Simulation summary

Q: What does r2SCAN+D3(BJ)+SOC give for a sheet of ScSbSeTe2 in C2/m (2 layers)?
A: The CBM depth below vacuum is 4.22 eV.

Q: What does optPBE-vdW give for the (010) surface of TiSiO4 in P21/c (8.8 Å film)?
A: The CBM depth below vacuum is 5.69 eV.

Q: What does rVV10 give for a two-dimensional (2D) nanosheet of HfPt2S6 in No. 148 (thickness of 3 layers)?
A: The CBM depth below vacuum is 4.97 eV.

Task: estimate the GGA-PBEsol result for a (100)-oriented surface of zirconium titanate in No. 113 (slab thickness = 7.1 Å).
Answer: CBM depth below vacuum 4.82 eV